## cubic Y2O3 (space group Ia-3), Ge on Y's site next to N on O's site, charge +1, spin 1/2, on the Y site with 6 O at a mean 2.28 Å, about C1 symmetry
PBEsol on HSE06 geometries results
net spin on all the Ge atoms: -0.01 electrons
net spin on all the N atoms: 0.77 electrons
net spin on all the O atoms: 0.23 electrons
net spin on all the Y atoms: 0.01 electrons